DFT results

According to r2SCAN+rVV10, Al2MoSe4 (P-1) has a volume of 23.9 Å³ per atom.
At the r2SCAN+rVV10 level, Pt2CoTe4 (C2/m, no. 12) shows a volume of 22.3 Å³ per atom.
According to DFT (r2SCAN), Rh2CCl2 (P-3m1) has a calculated band gap of 0.00 eV.
According to DFT (r2SCAN), CaGe2As2 (R-3m) has a net magnetic moment of 0.00 μB per atom.
At the DFT (r2SCAN) level, Zn2Ca3O5 (Pmn21, no. 31) shows a density of 4.22 g/cm³ and a cohesive energy of 4.90 eV/atom.
At the DFT (r2SCAN) level, BaCr5Fe3 (C2/m) shows a density of 5.98 g/cm³, an energy above competing phases of 94 meV/atom, a cohesive energy of 3.63 eV/atom and a states at Fermi level of 0.37 per eV per atom.
According to r2SCAN+U, OsCuO3 (I4122, no. 98) has a density of 7.80 g/cm³ and an energy above competing phases of 196 meV/atom.
At the DFT (r2SCAN) level, Zn2Ag2O5 (C2, no. 5) shows a formation energy of -0.77 eV per atom.
According to DFT (r2SCAN), the (110) surface plane of zirconia (I4/mmm, no. 139) has an ionization potential of 6.68 eV.
At the DFT (r2SCAN) level, W5Al12O33 (R-3, no. 148) shows a formation energy of -2.89 eV per atom.
According to PBEsol+DMFT at 600 K with a fixed double counting, paramagnetic, VRh2 (Immm) (double counting: fixed, bands: pbesol, kelvin: 600) has a paramagnet's gap by DMFT of 0.0 eV, a mass enhancement by DMFT of 1.24, an electronic heat capacity coefficient γ by DMFT, per formula unit of 10.3 mJ/(mol K²), a paramagnet's largest lasting local moment along one axis by DMFT of 0.26 μB and a largest instantaneous local moment along one axis by DMFT of 1.87 μB.
According to r2SCAN+U, Mn2CuSrO5 (P21/m, no. 11) has a net magnetic moment of 0.00 μB per atom.
According to r2SCAN+rVV10, Ga3SbTe3 (R3m, no. 160) has a density of 5.63 g/cm³, an energy above competing phases of 42 meV/atom and a cohesive energy of 3.09 eV/atom.
At the r2SCAN linear response level, VSiO3 (R-3, no. 148) shows a magnon speed by linear response of 90.5 km/s.
According to DFT (r2SCAN), ordered Zr2.5Ti0.5N (C2, no. 5) has a volume of 17.6 Å³ per atom.
According to DFT (r2SCAN), Ti2YN2 (Immm, no. 71) has a density of 5.13 g/cm³, a cohesive energy of 6.23 eV/atom and a states at Fermi level of 0.537 per eV per atom.
According to DFT (r2SCAN), Cu4MgY (F-43m, no. 216) has a net magnetic moment of 0.00 μB per atom.
At the DFT (r2SCAN) level, Be3Ni (Pm-3m, no. 221) shows a formation energy of -0.26 eV per atom.
According to r2SCAN+rVV10, SnS3 (P21/m) has a bulk modulus of 28 GPa.
According to DFT (r2SCAN), Zr4CoPd4Sn4 (P-43m) has a volume of 20.1 Å³ per atom.
According to hybrid DFT (HSE06), NdRu2O5 (Pnma) has a formation energy of -1.80 eV per atom.
According to DFT (r2SCAN), the (111) surface plane of arsenolite (arsenic trioxide) has a surface energy of 0.05 J/m².
At the DFT (r2SCAN) level, In22Nb9Si4 (P4/mbm, no. 127) (nonmagnetic calculation) shows a density of 7.26 g/cm³, a cohesive energy of 3.86 eV/atom and a states at Fermi level of 0.433 per eV per atom.
According to r2SCAN+rVV10, ordered Hg0.5Zn0.5Sb (P21/m, no. 11) has a formation energy of 0.07 eV per atom.
At the r2SCAN+rVV10 level, molybdenum monosulfide (C2/m, no. 12) shows a volume of 17.1 Å³ per atom.
At the DFT (r2SCAN) level, Hg2Y (P6/mmm, no. 191) shows a largest atomic moment of 0.14 μB, a magnetisation of 0.04 T, a size of the spin polarisation at Fermi level of 31 % and a lead of parallel spins over the best other order of 11 meV per magnetic atom.
At the DFT (r2SCAN) level, Mn6SiB (Pmc21, no. 26) shows a calculated band gap of 0.00 eV.
According to DFT (r2SCAN), NiPdP (P-62m) has a density of 8.70 g/cm³, an energy above competing phases of 47 meV/atom, a cohesive energy of 4.51 eV/atom and a states at Fermi level of 0.62 per eV per atom.
At the r2SCAN+rVV10 level, SnZrBi2S6 (P21/m, no. 11) shows a volume of 23.7 Å³ per atom.
At the r2SCAN+rVV10 level, VSnO3F (Pca21, no. 29) (remark: the magnetic order is undecided) shows a net magnetic moment of 0.33 μB per atom.
At the DD-r2SCANH with spin-orbit coupling level, NaLiPdSe2 (Cmc21) shows a calculated band gap of 1.53 eV.
According to DFT (r2SCAN), IrNi6 (P-1, no. 2) has a formation energy of -0.01 eV per atom.